We ran vdW-DF2 on triclinic C15H15N3O2 [No. 2] (at 1 gigapascals) (remark: doubtful) and found that its mean electron mass is 3.76 m_e.
We ran r2SCAN+D3(BJ) on C6Al2Cl10N2S4 [P-1] (at 0.5 GPa) (remark: doubtful) and found that its mean electron mass is 1.96 m_e.
We ran GLLB-SC on tetragonal CuCd2GaS4 [No. 121] (under uniaxial strain of -1% in the [001] direction) and found that its mean electron mass is 0.17 m_e.
We ran rev-vdW-DF2 on triclinic arsenious sulfide [No. 2] (under biaxial strain of +2% in the (001) plane) and found that its mean electron mass is 0.67 m_e.
We ran DFT (LDA) on Cu6SnMoS8 [F-43m] (+3.6% shear strain between [110] and [001]) (remark: doubtful: the differences between the cells may be largely numerical noise or rounding) and found that its mean electron mass is 0.19 m_e.
We ran HSE06+D3 on monoclinic silicon(IV) fluoride [No. 15] (under biaxial strain of +2% in the (001) plane) and found that its mean electron mass is 0.65 m_e.
We ran TASK on monoclinic RbAlP [No. 12] and found that its mean electron mass is 0.61 m_e.
When Ca2ZnAsSb [Cmc21] is calculated with DFT-PBEsol (remark: doubtful: the gap is so narrow that the bands may be inverted), the mean electron mass is 0.31 m_e.
When Cu2ZnHfS4 [I-4] is calculated with DFT-PBEsol, the mean electron mass is 0.57 m_e.
We ran EV93 on trigonal Ba2CaSb2 [No. 164] and found that its mean electron mass is 0.43 m_e.
When Cd2Pb2S2SeTe [Amm2] is calculated with DFT (LDA), the mean electron mass is 0.36 m_e.
When triclinic C22H12Se4 [No. 2] is calculated with PBEsol+D3(BJ), the mean electron mass is 1.96 m_e.
We ran rSCAN on rhombohedral Al6N5As [No. 146] (under biaxial strain of -0.5% in the (0001) plane) and found that its mean electron mass is 0.27 m_e.
We ran TASK on Kr [P63/mmc] and found that its mean electron mass is 0.53 m_e. In experiments on Kr (solid, Fm-3m), the electron mass is 0.5 m_e (from Wannier series of methyl iodide impurity, impurity absorption spectra).
We ran DFT (LDA) on rhombohedral CsHgAs3O6 [No. 146] and found that its mean electron mass is 1.00 m_e.
When cubic Cd6TiO8 [No. 225] is calculated with DFT-PBEsol (remark: doubtful: the gap is so narrow that the bands may be inverted), the mean electron mass is 0.20 m_e.
When tetragonal ordered MgZr0.5Ti0.5O3 [No. 123] is calculated with PBEsol+U, the mean electron mass is 0.27 m_e.
We ran DFT-PBEsol on rhombohedral ordered MgGa0.5Al1.5O4 [No. 160] ((10-10) plane strained biaxially by +2.4%, remaining dimensions unchanged) and found that its mean electron mass is 0.32 m_e.
When K2NiF4-type dicalcium germanate [No. 139] (under biaxial strain of +1.5% in the (001) plane) is calculated with DFT-PBEsol, the mean electron mass is 0.43 m_e.
We ran DFT-r2SCAN on Ge2Sn2SeTe3 [C2/m] (remark: doubtful: the gap is so narrow that the bands may be inverted) and found that its mean electron mass is 0.12 m_e.
We ran MS2 on orthorhombic In3Al2B3P8 [No. 16] (remark: doubtful) and found that its mean electron mass is 0.30 m_e.
When zincblende beryllium monosulfide (under biaxial strain of -2% in the (001) plane) is calculated with DFT-PBEsol, the mean electron mass is 0.36 m_e.
We ran r2SCAN+D3(BJ) on trigonal Sr2Al2Te5 [No. 164] (at the lattice parameters of Ca2Al2Te5) and found that its mean electron mass is 0.18 m_e.
When rhombohedral ordered Ga0.6Al0.4P0.8Sb0.2 [No. 160] is calculated with DFT-r2SCAN (remark: doubtful), the mean electron mass is 0.36 m_e.